According to HSE06 hybrid DFT, Be₃ZnS₃Te [R3m, No. 160] has a formation energy of -0.88 eV/atom.
According to BLYP, PdTl₂F₆ [Fm-3m, No. 225] has a formation energy of -1.80 eV/atom.
At the DFT (PBEsol) level, Y2Ti3MnAl4C2 [Fmmm] (remark: not the ground state) shows a formation energy of -0.37 eV/atom.
According to PET-OMAD-S (machine-learned potential), In₂AlBSb₄ [Amm2, No. 38] has a formation energy of 0.17 eV/atom.
At the r2SCAN+SOC level, MgTiPt₆ [P4/mmm, No. 123] shows a formation energy of -0.80 eV/atom.
At the DFT-LDA level, Mg₂SeBr₂ [P-3m1, No. 164] shows a formation energy of -1.69 eV/atom.
At the MACE-MPA-0+D3(BJ) (machine-learned potential) level, La₂YLuO₆ [P2₁/c, No. 14] shows a formation energy of -3.77 eV/atom.
According to r2SCAN meta-GGA, Be₃Cd₂Zn₂S₇ [R3m, No. 160] has a formation energy of -0.94 eV/atom.
According to DFT (PBEsol), YNi₂GeP [I4mm, No. 107] has a formation energy of -0.96 eV/atom.
At the DFT-LDA level, AuGaSe₂ [R-3m, No. 166] (remark: doubtful: it includes the strain energy of another functional's geometry) shows a formation energy of -0.12 eV/atom.
According to AM05, Mo2NiRh [Pmm2] has a formation energy of -0.11 eV/atom.
At the DFT (PBEsol) level, Cs₂Rb₃AgO₂Te [Pmm2, No. 25] shows a formation energy of -0.99 eV/atom.
At the r2SCAN meta-GGA level, Sr₂ZnSbAs [Cmc2₁, No. 36] shows a formation energy of -1.09 eV/atom.
At the r2SCAN meta-GGA level, Nb10PbSi [C2/m] shows a formation energy of -0.06 eV/atom.
At the SevenNet-l3i5 (machine-learned potential) level, cadmium indate [P-42m, No. 111] shows a formation energy of -1.22 eV/atom.
According to r2SCAN+rVV10+SOC, Mo₂Al₂C [P6₃/mmc, No. 194] has a formation energy of -0.15 eV/atom.
At the r2SCAN+rVV10 level, TaIrPtNi [Pmmm] shows a formation energy of -0.59 eV/atom.
According to HSE06+D3(BJ), FeTaTe₃ [P2₁/m, No. 11] has a formation energy of -0.33 eV/atom.
According to PET-OMat-S (machine-learned potential), Al6N5As [P31m] has a formation energy of -1.13 eV/atom.
According to LAK, tetragonal YNbO4 [I41/a] (remark: doubtful: it includes the strain energy of another functional's geometry) has a formation energy of -3.46 eV/atom.
According to SevenNet-l3i5 (machine-learned potential), Zr₆InSi [Pm-3, No. 200] has a formation energy of -0.32 eV/atom.
At the HSE06 hybrid DFT level, TaTiCo₆ [P4/mmm, No. 123] (remark: doubtful: it includes the strain energy of another functional's geometry) shows a formation energy of 0.21 eV/atom.
According to PET-OMat-S (machine-learned potential), BaPt₂P₄ [Immm, No. 71] has a formation energy of -0.70 eV/atom.
At the PBEsol+D3 level, CaSn₄ [I4/mmm, No. 139] shows a formation energy of -0.19 eV/atom.
At the LAK level, zinc molybdate [I4₁/a, No. 88] (remark: doubtful: it includes the strain energy of another functional's geometry) shows a formation energy of -2.06 eV/atom. In experiments on ZnMoO4 (P-1), the formation enthalpy is -1139.7 kJ/mol, or -1.9687 eV/atom.
According to WC, CoPdB₂ [Amm2, No. 38] (remark: doubtful: it includes the strain energy of another functional's geometry) has a formation energy of -0.13 eV/atom.
According to r2SCAN meta-GGA, Ba₂LaAsO₆ [Fm-3m, No. 225] has a formation energy of -2.82 eV/atom.
According to HSE06+D3(BJ), HfZrSnSe₆ [P312, No. 149] has a formation energy of -1.12 eV/atom.
According to HSE06 hybrid DFT, Hf2CAl [R3m] (remark: doubtful: it includes the strain energy of another functional's geometry) has a formation energy of -0.76 eV/atom.
According to PET-MAD-S 1.6+D3(BJ) (machine-learned potential), ordered In₀.₅Sc₀.₅N [I-42d, No. 122] has a formation energy of -1.03 eV/atom.
At the PET-OMat-S (machine-learned potential) level, In2GaP3 [R3] shows a formation energy of -0.27 eV/atom.
According to r2SCAN meta-GGA, Li₄SrP₂ [R-3m, No. 166] has a formation energy of -0.98 eV/atom.